DFT results

DFT-r2SCAN run on Ga1 N1, nickel substitutional on gallium, net spin 3 μB at charge 0 and 2 μB at charge -1 (remark: such values missed their lab check) finished: 0 K emission peak width (FWHM) for capture of a VBM hole by the -1 charge state = 0.39 eV
DD-r²SCAN run on monoclinic HfO₂ (P2₁/c, no. 14), tin-vacancy pair (Sn_Hf–V_O), on the O site with 3 Hf neighbours at a mean 2.08 Å, net spin 1 μB at charge -1 and 0 μB at charge -2 (remark: the host also self-traps holes; such values missed their lab check) finished: 0 K emission peak width (FWHM) for capture of a VBM hole by the -2 charge state = 0.47 eV
DFT-r2SCAN run on sapphire (Al₂O₃), iridium interstitial, net spin 1 μB at charge 0 and 0 μB at charge -1, in a metastable form at charge 0 (remark: one charge is never the lowest (negative U); such values missed their lab check) finished: 0 K emission peak width (FWHM) for capture of a CBM electron by the 0 charge state = 0.57 eV, 0 K emission peak width (FWHM) for capture of a VBM hole by the -1 charge state = 0.59 eV
HISS run on Si, substitutional niobium atom, net spin 1 μB at charge 0 and 2 μB at charge -1 (remark: such values missed their lab check) finished: 0 K emission peak width (FWHM) for capture of a CBM electron by the 0 charge state = 0.07 eV, 0 K emission peak width (FWHM) for capture of a VBM hole by the -1 charge state = 0.07 eV